- solid Ga2(C7H10F6NO2)2(Me)4 (C7H10F6NO2 has SMILES COCCNCC([O-])(C(F)(F)F)C(F)(F)F), molecular crystal, space group P21/c, 2 formula units per primitive cell, hypothetical packing copied from the In analogue: rev-vdW-DF2 (remark: the molecule's bonds changed as the crystal relaxed, so its structure may be wrong) average Ga-O bond distance 2.501 Å, average Ga-C bond distance 1.967 Å, average Ga-N bond distance 2.157 Å, min. intermol. C-H dist. 2.54 Å, min. intermol. O-H dist. 2.42 Å, min. intermol. F-H dist. 2.47 Å
- gas-phase dissociation Hf(NH2)2(NMe2) → Hf(NH2)(NMe2) + NH2: B2GP-PLYP-D3(BJ)//ωB97X-D3(BJ) (remark: not checked against measurements) BDE at 0 K 4.27 eV